Calculated properties

Sr4OS3 [#31], partner: Ag(111), face: (0 1 0) by r2SCAN -> adhesion work on the Ag(111) surface (r2SCAN meta-GGA) 0.52 J/m2, ratio of work of adhesion to work of cohesion for the interface with Ag(111) (DFT-r2SCAN) 0.29, r²SCAN-calculated excess energy per unit area of the interface with Ag(111) 0.82 J/m2
ilmenite-type zinc metatitanate by r2SCAN -> adhesion work on the Ag(111) surface (r2SCAN meta-GGA) 0.69 J/m2, r²SCAN-calculated excess energy per unit area of the interface with Ag(111) 0.95 J/m2, ratio of work of adhesion to work of cohesion for the interface with Ag(111) (DFT-r2SCAN) 0.38